Simulation summary

Q: What does r2SCAN give for the (010) face of TiGeSi in Cmcm, no. 63 (Ge-terminated, with Ti beneath)?
A: The surface formation energy is 1.16 J m⁻².